Computed values

- bare cubic TaN(100), distorted, surface Ta atom (bonded to 5 N, and to 2 C of the adsorbate; 0.1 Å below the adsorbate-free surface's top heavy atom; one of 2 alike) beside intact adsorbed dicobalt hexacarbonyl tert-butylacetylene, coverage 0.65 per nm²: r²SCAN ΔSCF on r²SCAN+rVV10 geometries (remark: its lab check passed, but had no case like this; the thin slab distorts; the surface is metastable, as it has a lower form; a lower magnetic state wasn't used; partly dissociated, with a bond stretched by over 18%; the slab is probably too thin, so it may be 0.4 eV off; its calibration, in a metal, may not carry over) EB(Ta 4f7/2) (EF = 0, calibrated to one experimental line) 23.97 eV